Simulation summary

B2 Ba1 F8 (space group C2/m, #12) was studied in HSE06, where its calculated minimum vertical gap between the valence and conduction bands equals 10.65 eV.